Calculated properties

r2SCAN+U+rVV10 run on CrO3Ti (P-1, no. 2) finished: net moment = 0.00 μB/atom
rev-vdW-DF2 run on bismuth telluroiodide (P3m1, no. 156) finished: net moment = 0.00 μB/atom
r2SCAN run on Ca4EuO5 (P4/nmm, no. 129) (remark: the magnetic order is undecided) finished: net moment = 0.70 μB/atom
HSEsol run on SiS2 (Pnma) finished: net moment = 0.00 μB/atom
PBE run on BeLi4O3 (C222_1, no. 20) finished: net moment = 0.00 μB/atom
r2SCAN run on Ca2O6TiZr (R3, no. 146) finished: net moment = 0.00 μB/atom
r2SCAN+U+rVV10 run on CrO6Ti3 (Ia-3, no. 206) finished: net moment = 0.60 μB/atom
r2SCAN+rVV10 run on B2CsGaO5 (Fdd2, no. 43) finished: net moment = 0.00 μB/atom
HSE06 run on AsBa2BiO6 (Amm2, no. 38) finished: net moment = 0.00 μB/atom
PBE run on Al2SiO4F2 (P21/m) finished: net moment = 0.00 μB/atom
r2SCAN+rVV10 run on K2AgVS4 (Fddd) finished: net moment = 0.00 μB/atom
PBE run on MoRuGe (F-43m) finished: net moment = 0.00 μB/atom
r2SCAN+rVV10 run on LaBN2 (I4/mcm) finished: net moment = 0.00 μB/atom
r2SCAN run on AgC4LiSr (P1, no. 1) finished: net moment = 0.00 μB/atom
r2SCAN run on Rb2CoMnO4 (I-4) finished: net moment = 0.00 μB/atom
r2SCAN+rVV10 run on Co2Mn2Si (I4_1md, no. 109) finished: net moment = 0.00 μB/atom
PBE run on Fe3Ge2Sb (P6/mmm, no. 191) finished: net moment = 0.00 μB/atom
r2SCAN+rVV10 run on TaTe4Ti (P6_3/mmc, no. 194) finished: net moment = 0.12 μB/atom
r2SCAN+rVV10 run on Se4Tl2W (Pnma, no. 62) finished: net moment = 0.00 μB/atom
r2SCAN run on F6LuPbRb (P-6, no. 174) finished: net moment = 0.00 μB/atom
HSE06 run on CsLuO2 (P-3m1) finished: net moment = 0.00 μB/atom
r2SCAN+rVV10 run on orthorhombic CsPbCl3 (Pnma) finished: net moment = 0.00 μB/atom
PBE run on Cs3STeTl (Pmn2_1, no. 31) finished: net moment = 0.00 μB/atom
r2SCAN+rVV10 run on CaMn2Bi2 (P-3m1) finished: net moment = 0.00 μB/atom
r2SCAN run on UPtGe (I41md) finished: net moment = 0.00 μB/atom
r2SCAN run on CsLaS2 (R-3m, no. 166) finished: net moment = 0.00 μB/atom
r2SCAN run on IrSmSr (Cmcm, no. 63) (remark: 4f moments left out) finished: net moment = 0.00 μB/atom
r2SCAN+rVV10 run on Cl4Cs2KLi (I-42d, no. 122) finished: net moment = 0.00 μB/atom
r2SCAN run on Li3V4N8 (P-4) finished: net moment = 0.07 μB/atom
r2SCAN+rVV10 run on GdSSe2Y (Cmcm, no. 63) finished: net moment = 1.40 μB/atom
r2SCAN run on tetragonal dichromium boride finished: net moment = 0.00 μB/atom
r2SCAN run on cesium copper trichloride (Pbcn, no. 60) finished: net moment = 0.00 μB/atom